Ba2SrUO6 (space group P21/c) by HSE06 hybrid DFT -> mean atomic volume 17.3 Å³ per atom
Ti3Cd2C2 (space group R-3m) by SCAN -> mean atomic volume 14.2 Å³ per atom